{"compound": "Al(dmap)Cl2 adsorbed on Al-terminated θ-CuAl2(001)", "system": "dmap: 1-dimethylamino-2-propoxide", "method": "rev-vdW-DF2", "adsorbate Al–N bond length [angstrom]": 2.08, "adsorbate C–N bond length [angstrom]": 1.49, "longest aluminum-chlorine bond length in the adsorbate [angstrom]": 2.56}